Calculated properties

Ta (space group Im-3m, #229), under (123)[11-1] shear, all other stress components relaxed by r2SCAN → shear modulus G at small strain 57 GPa
NiSi (space group Pnma, #62), MnP prototype, b < a < c setting, pure shear stress on (010) along [100], other strains free to relax by r2SCAN → shear modulus G at small strain 140 GPa